DFT results

hydroxylated α-Al2O3(0001), with 15.3 bridging OH per nm², Al atom (in CH4AlO; bonded to O and C, and to 2 O of the surface) of the adsorbed product of the step O-AlMe2* + H2O → O-AlMe(OH)* + CH4 (earlier: AlMe3 monomer binds at O-H and loses Me as CH4), coverage 0.73 per nm² by PBEsol ΔSCF on r2SCAN+rVV10 geometries (remark: its lab check passed, but had no case like this; its calibration, in a metal, may not carry over; the product may have lower forms) -> binding energy E_b of the aluminum 2p3/2 level with respect to the vacuum level of the surface without adsorbates (calibrated to one measured line) 77.18 eV